rMS-RPBEl run on MnVCo4Sn6 (space group Immm) (remark: doubtful: it includes the strain energy of another functional's geometry) finished: ΔE_mix vs. Cmmm MnCo2Sn3 and Cmmm VCo2Sn3 = -3.663 meV per atom